Simulation summary

The etch reaction ZnO(s) + 2 HCl(g) + NMe3(g) → ZnCl2(NMe3)(g) + H2O(g) of periodic bulk crystal of ZnO in P63mc was studied in ωB97M-V//r2SCAN+rVV10 (remark: only r2SCAN+rVV10 has a lab check's verdict), where its overall reaction energy per atom removed equals -1.09 eV.
GaN (P63mc) with S on 2.08% of the N sites (9.2×10²⁰ cm⁻³) (periodic array of neutral dopants, at the undoped r2SCAN lattice, no spin-orbit coupling) was studied in r2SCAN (remark: the same calculation in HSE06 missed its lab check), where its optical effective mass along c (undoped host with as many electrons in rigid bands) equals 0.389 m_e and its optical effective mass perpendicular to c (undoped host with as many electrons in rigid bands) equals 0.437 m_e.
loss of one F atom from adsorbed SiFCH₃ to the surface, forming SiCH₃* and F*, on Si-terminated Mo₃Si(110) was studied in RPBE//rev-vdW-DF2, where its activation barrier from the adsorbed reactant equals 0.49 eV.
An O atom (neighbours Ga at 1.82 Å (which has 4 O), In at 2.10 Å (5 O), In at 2.13 Å (6 O)) in reduced-density amorphous InGaZnO₄ (ρ = 4.75 g cm⁻³) (quenched sample no. 2, free of defects) was studied in r2SCAN ΔSCF (remark: not checked against measurements; a learned potential made the glass), where its core-level O 1s binding-energy shift (relative to its element's mean in the defect-free film) equals -0.16 eV.
CCCHCO* dissociation to CCHCC* + O* at the (111) surface of copper was studied in RPBE//rev-vdW-DF2, where its activation barrier from the adsorbed reactant equals 2.02 eV.
Within PBE0-D3(BJ)//ωB97X-D3(BJ), the NbOCl₂ + Cl channel of gas-phase NbOCl₃ dissociation (remark: not checked against measurements) is found to have a bond dissociation energy at 0 K of 4.47 eV.
Within PBEsol, monoclinic (P21/c) HfO2 with Zr on 75% of the cation sites, with the dopants filling adjacent cation planes in turn, normal to the polar phase's c axis (stress-free, Zr24Hf8O64 cell) (remark: not checked against measurements) is found to have a mean optical permittivity of 5.22.
Within PBEsol, Pca2₁ Hf₀.₅Zr₀.₅O₂ with 6.25% Ta on cation sites and 3.12% N on anion sites (zero stress, single Hf₁₅Zr₁₅Ta₂O₆₂N₂ SQS, homogeneous polarization switching via Pbcm, O ions crossing the cation planes) (remark: not checked against measurements) is found to have a switching barrier of 151.4 meV per formula unit, an energy of the reversed state relative to the start, with the dopants left in place of 6.0 meV per formula unit and a spontaneous polarization (half the charge switched along c) of 66.9 μC/cm².
the surface reaction MoO₂Br₂_ads → MoO₂Br_ads + Br_ads on Mo(110) with 7.1 × 10¹⁴ cm⁻² of preadsorbed NH (slab area 1.12 × 10⁻¹⁴ cm² per cell) was studied in harmonic transition-state theory on optB88-vdW//rev-vdW-DF2 (remark: the same calculation in rev-vdW-DF2 missed its lab check on clean surfaces' barriers; the layer has a lower arrangement that the search missed; the layer rearranges into a higher form than its reference, and a lower one may exist; the search may have missed a lower arrangement of the layer; may be too fast, as any rise to the separated fragments isn't counted), where its log10 of the reaction probability per collision from the gas (300 °C, if the layer doesn't block it) equals 0.0.
an isolated Rh adatom at an Bi-alloyed A-type step edge on Rh(111) (Bi in alternate edge sites) was studied in r2SCAN+rVV10 (remark: this method missed its lab check on barriers; the adatom is metastable, as it's lower once it enters or rearranges the surface; the slab's magnetism may be an artefact; the added element's arrangement is assumed), where its hopping barrier on the upper terrace equals 0.120 eV, its hopping barrier along the step's foot equals 0.622 eV, its barrier for descending the step by a hop, from its upper edge equals 1.359 eV, its Ehrlich-Schwoebel barrier by a hop (descent saddle less terrace saddle) equals 1.239 eV, its barrier for descending the step by exchange, from its upper edge equals 0.458 eV and its Ehrlich-Schwoebel barrier by exchange (descent saddle less terrace saddle) equals 0.338 eV.
Within detailed balance with unit sticking on optB88-vdW//rev-vdW-DF2, HN(CH₃)₂ adsorbed on Ti₅Si₃(0001) exposing both Si and Ti atoms (remark: the same calculation in rev-vdW-DF2 missed its lab check on binding energies; the program warned about an electronic state) is found to have a log10 of the desorption rate constant in s⁻¹ (200 °C) of 2.3, a log10 of the desorption rate constant in s⁻¹ (300 °C) of 4.8 and a log10 of the desorption rate constant in s⁻¹ (400 °C) of 6.5.
Within r2SCAN+rVV10, a 3-layer stack of WSi2N4 in AbBcBbA BcCaCcB CbBaBbC stacking (sites labeled bottom to top, uppercase for anions and lowercase for cations) (remark: not checked against measurements) is found to have a valence band maximum relative to the vacuum above (at Γ) of -5.073 eV, a share of the valence band maximum on layer 1 from the bottom of 88 %, a share of the valence band maximum on layer 2 from the bottom of 12 %, a share of the valence band maximum on layer 3 from the bottom of 1 %, a conduction band minimum relative to the vacuum above (at K) of -2.961 eV and a share of the conduction band minimum on layer 1 from the bottom of 0.00 %.